Computed values

* Ca2ZnSi2O7 (P-421m): DFT (r2SCAN) electron effective mass 0.49 electron masses
* In₃I₂Cl (C2/m): r2SCAN+rVV10 electron effective mass 0.27 electron masses
* NaZn₄P₃ (R3̄m): DFT (r2SCAN) electron effective mass 0.30 electron masses
* BaTi₂SnO₆ (R3m): r2SCAN+rVV10 electron effective mass 2.23 electron masses
* TlBa2NbO6 (Fm-3m): DFT (r2SCAN) electron effective mass 0.34 electron masses
* ScMoCrGa (P4₂/mmc): r2SCAN+rVV10 electron effective mass 1.03 electron masses
* Cd₂ZnTeO₆ (R3): DFT (r2SCAN) electron effective mass 0.24 electron masses
* InGeTe₃ (R3̄): DFT (r2SCAN) electron effective mass 0.34 electron masses